Calculated properties

crystal & functional & remark & lowest hopping diffusion barrier [eV] & adatom migration barrier for hopping in the second most favorable direction [eV] \\
\hline
isolated F adatom on Mo(211) & RPBE & the same calculation in r2SCAN+rVV10 missed its lab check on barriers & 0.284 & 1.118 \\